First-principles data

Sr2AgZn4Al3 (P-4m2, No. 115) was studied in r²SCAN, where its interband ε_2 at 3 eV equals 9.5 and its interband ε_2 at 5 eV equals 4.3. Zr3Tc2Al (P4/mmm, No. 123) was studied in r²SCAN, where its interband ε_2 at 0.5 eV equals 26, its interband ε_2 at 0.75 eV equals 24, its interband ε_2 at 1 eV equals 18, its interband ε_2 at 1.25 eV equals 18, its interband ε_2 at 1.5 eV equals 20 and its interband ε_2 at 2 eV equals 27. Within r²SCAN, Mg3Ag3Ga8 (Immm) is found to have an interband ε_2 at 0.5 eV of 57, an interband ε_2 at 0.75 eV of 52, an interband ε_2 at 1 eV of 53, an interband ε_2 at 1.25 eV of 48, an interband ε_2 at 1.5 eV of 49 and an interband ε_2 at 2 eV of 42. LaMg14Al (Amm2) was studied in r²SCAN, where its interband ε_2 at 3 eV equals 4.5 and its interband ε_2 at 5 eV equals 1.4. Within r²SCAN, Y2RuCu (P4/mmm, No. 123) is found to have an interband ε_2 at 3 eV of 7.0 and an interband ε_2 at 5 eV of 9.6. Within r²SCAN, LaNi2Cu (R3m, No. 160) is found to have an interband ε_2 at 0.5 eV of 55, an interband ε_2 at 0.75 eV of 52, an interband ε_2 at 1 eV of 28, an interband ε_2 at 1.25 eV of 23, an interband ε_2 at 1.5 eV of 22 and an interband ε_2 at 2 eV of 20. Within r²SCAN, Y3Ir2In (P4/mmm, No. 123) is found to have an interband ε_2 at 3 eV of 11 and an interband ε_2 at 5 eV of 10. Within r²SCAN, CaYAg6 (Pm-3, No. 200) is found to have an interband ε_2 at 0.5 eV of 29, an interband ε_2 at 0.75 eV of 4.9, an interband ε_2 at 1 eV of 2.4, an interband ε_2 at 1.25 eV of 14, an interband ε_2 at 1.5 eV of 30 and an interband ε_2 at 2 eV of 28.